Computed values

SrYAl4 (F-43m), Va_Al (q = 0), 24-atom cell, μ_i = μ_i(pure element) by PET-OMAD-S (machine-learned potential) → E_form 1.6 eV
MnCo3Se4 (P-43m), Cu_Mn, 1 in every 4 substituted by DFT-PBEsol (remark: doubtful) → net spin magnetic moment per cell 0.003 μB, maximum local spin moment 0.001 μB, spin polarization near the Fermi level -0.83 %
La2In (Pnma), (010) surface, 11.1 Å film by HSEsol (remark: doubtful: it includes the strain energy of another functional's geometry) → surface energy γ 0.9 J/m²
KMnCl3 (P-1), Va_Cl (q = 0) (site 1 of 3), supercell of 30 atoms by r2SCAN+rVV10 → net spin magnetic moment per cell 1 μB, maximum local spin moment 4.387 μB
ZrTiPd2, (110) thin film, thickness ≈ 13 Å, indices referred to the ordered cell, Pt substituted for the outermost Pd by v2-sregTM → density of states N(E) averaged over approximately E_F ± 0.2 eV 0.956 states/eV per atom
La2NTe (P4/nmm) by optB86b-vdW → density of states N(E) averaged over approximately E_F ± 0.2 eV 0.498 states/eV per atom
LaZrTaN3 (P21/m), C_N (4-fold site), 1 in every 12 substituted by DFT-r2SCAN → substitution energy E_sub 2.2 eV
Y3RhPd2In2Sn (Cm) by v2-sregTM → density of states N(E) averaged over approximately E_F ± 0.4 eV 0.650 states/eV per atom
Y3GeC (Pm-3m) by DFT-r2SCAN → average volume per atom 22 Å3/atom
La2PdCuGe2 (P-6m2), neutral Pd interstitial, 24-atom cell by DFT-r2SCAN → density of states N(E) averaged over approximately E_F ± 0.4 eV 0.498 states/eV per atom
TaNb2Ag6 (R-3m) by DFT-PBEsol → density of states N(E) averaged over approximately E_F ± 0.4 eV 0.382 states/eV per atom, G_H 70.38 GPa, Young's modulus (Voigt–Reuss–Hill average) 184.7 GPa, maximum zone-centre vibrational frequency of the computational cell 209.9 1/cm, E_mix (ref. NbAg2 and TaAg2, both P6/mmm) -0.324 meV per atom, isotropic Poisson ratio (VRH) 0.312
CdHg4STe4(100) surface (Imm2), slab thickness = 9.0 Å by DFT-PBEsol → surface energy γ 0.2 J/m²
W9Sn2Pt16 (Immm), dopants close together by DFT-r2SCAN → shortest Sn–Sn distance 2.936 Å
rock-salt ScSe (Fm-3m), Bi substituting for Sc, 1 in 16 by DFT (LDA) → density of states N(E) averaged over approximately E_F ± 0.4 eV 0.682 states/eV per atom
Sc3GeS2(11-20) surface (P-3m1), slab thickness = 5.6 Å by DFT-HSE06 → electron work function 3.7 eV
In4Al3As4Sb3 (R3m), Va_As (q = 0) (site 1 of 4), 42-atom cell, μ_i = μ_i(pure element) by r2SCAN+D3(BJ)-ATM (remark: doubtful: it includes the strain energy of another functional's geometry) → E_form 2.6 eV
Au4GeBi2 (P21/m) by DFT-r2SCAN (remark: doubtful: it includes the strain energy of another functional's geometry) → E_form 0.1 eV atom⁻¹
Zn8N4HF3 (C222) by DFT (LDA) → theoretical E_gap 1.2 eV
SrHfV2O8 (P-3m1), neutral V interstitial, 36-atom cell by HISS → theoretical occupied-unoccupied gap 3.225 eV, net spin magnetic moment per cell 5 μB, maximum local spin moment 1.621 μB
BaIrIn2 (Cmcm), (001) surface, 16.1 Å film by MACE-MPA-0 (machine-learned potential) → surface energy γ 0.7 J/m²
In2Ga5As5Sb2 (Cm), Fe_Ga (site 5 of 5), 1 in every 15 substituted by DFT-PBEsol → net spin magnetic moment per cell 3.066 μB, maximum local spin moment 2.543 μB
RuNi3Al4 (P4/mmm), Fe_Ni (next to 8 Al and 6 Ni), 1 in every 12 substituted by HISS → density of states N(E) averaged over approximately E_F ± 0.4 eV 0.229 states/eV per atom, spin polarization near the Fermi level -2.07 %, net spin magnetic moment per cell 0.193 μB, maximum local spin moment 1.849 μB
theta-TaN, Rh_Ta, 1 in every 18 substituted by MACE-MPA-0 (machine-learned potential) → substitution energy E_sub 3.0 eV
Hf3Cr2N5(110) surface (I4/mmm), slab thickness = 8.8 Å by DFT-PBEsol (remark: doubtful) → spin polarization near the Fermi level 3.52 %
CoSe (P-3m1), As_Se, 1 in every 18 substituted by DFT (LDA) → density of states N(E) averaged over approximately E_F ± 0.4 eV 0.946 states/eV per atom
TiPt2 (Immm), (010) surface, 9.4 Å film by MEAM (force field) → surface energy γ 3.0 J/m²
Fe9AlGa2 (P-3m1) by DFT-r2SCAN → E_form -0.1 eV atom⁻¹
Zr2CoS4(010) surface (Cm), slab thickness = 8.9 Å by PBEsol+DMFT → theoretical E_gap 0.0 eV
SrRu2GeAs (I4mm), Cu substituting for Ru, 1 in 10 by SG4 → density of states N(E) averaged over approximately E_F ± 0.4 eV 0.439 states/eV per atom
Ga2B3N5 (Cm), Va_N (q = 0) (site 2 of 5), supercell of 30 atoms by GW (G0W0 from r2SCAN) → theoretical maximum bandgap in the neighbourhood of the Fermi energy 1.405 eV, theoretical occupied-unoccupied gap 1.178 eV
MnCo4Ge6 (I-42m) by PET-OMat-S (machine-learned potential) → average volume per atom 15 Å3/atom
SrCaYAgSe4 (P2/m) by DFT-r2SCAN → average volume per atom 26 Å3/atom